crystal	symmetry	theory	result
NaPd3Ge2	Imma, #74	r2SCAN meta-GGA	absorptive part of the interband relative permittivity at 0.5 eV 38; absorptive part of the interband relative permittivity at 0.75 eV 27; absorptive part of the interband relative permittivity at 1 eV 35; absorptive part of the interband relative permittivity at 1.25 eV 22; absorptive part of the interband relative permittivity at 1.5 eV 19; absorptive part of the interband relative permittivity at 2 eV 15
Ni9GaAs2	P4/mmm, #123	r2SCAN meta-GGA	absorptive part of the interband relative permittivity at 3 eV 9.3; absorptive part of the interband relative permittivity at 5 eV 9.5